DFT results

Calculations on Li2 Sn1 Zn1 (space group F-43m, #216) with r2SCAN meta-GGA yield a crystal density of 4.87 g/cm³, an E_hull (compound itself excluded from the hull) of -13 meV/atom, an E_coh of 2.33 eV/atom and a density of states at the Fermi level of 0.02 per eV per atom.